Computed values

We ran a mean-field microkinetic model on optB88-vdW//rev-vdW-DF2 (worse than guessing on published processes) on Co growth on Co(0001) by thermal ALD with alternating pulses of Co(acac)2 and Zn(C2H5)2 (doses: 10 Pa for 2 s then 100 Pa for 10 s, with 5 s purges, acac: acetylacetonate) (remark: this model missed its lab check; the model has no sink for the precursor's carbon, so any that stays limits growth; saturation is unsure, as dense layers rebuild the surface; the cycles deposit an excess of the co-reactant's metal, with solid C favoured; the outcome rests on a by-product's vapour pressure, which is very unsure) and found that its net Co loading per cycle at T = 100 °C is 0.00 atoms/nm².

When thermally activated (plasma-free) ALD of CoSi2 on CoSi2(110) exposing both Co and Si, exposures in the order CoH(PF3)4, SiCl4, H2 (doses: 10 Pa for 2 s then 100 Pa for 10 s then 100 Pa for 10 s, with 5 s purges) is calculated with a mean-field microkinetic model on rev-vdW-DF2 (worse than guessing on published processes) (remark: this model missed its lab check; growth from the precursor alone may be false; some by-products' volatility is assumed; no growth of CoSi2; that may be false, as this functional puts deposition too far uphill; not yet steady), the net Co loading per cycle at T = 300 °C is 0.011 atoms/nm², the net Si loading per cycle at T = 300 °C is 0.021 atoms/nm², the net Co loading per cycle at T = 400 °C is 0.015 atoms/nm² and the net Si loading per cycle at T = 400 °C is 0.030 atoms/nm².

We ran a mean-field microkinetic model on RPBE//rev-vdW-DF2 (worse than guessing on published processes) on the CoAl film grown by thermal ALD from sequential Co2(CO)8 and Al(CH3)3 exposures, in that order, on Al/Co-terminated CoAl(110) (doses: 10 Pa for 2 s then 100 Pa for 10 s, with 5 s purges) (remark: this model missed its lab check; growth from the precursor alone may be false; the model has no sink for the precursor's carbon, so any that stays limits growth; unlimited, CVD-like growth from an endless supply of gas, off the film's composition, with solid C favoured) and found that its net Co loading per cycle at T = 100 °C is 20 atoms/nm².

We ran a mean-field microkinetic model on optB88-vdW//rev-vdW-DF2 (worse than guessing on published processes) on thermal ALD of CoSi on Co/Si-terminated CoSi(100) from Co(iPr-amd)2, then Si2H6 (doses: 10 Pa for 2 s then 100 Pa for 10 s, with 5 s purges, iPr-amd: N,N'-diisopropylacetamidinate) (remark: this model missed its lab check; growth from the precursor alone may be false; the precursor already loosens a ligand as it lands; the model has no sink for the precursor's carbon, so any that stays limits growth; unlimited, CVD-like growth from an endless supply of gas, off the film's composition, with solid Si3N4 favoured) and found that its net Co loading per cycle at T = 400 °C is 35 atoms/nm² and its net Si loading per cycle at T = 400 °C is 70 atoms/nm².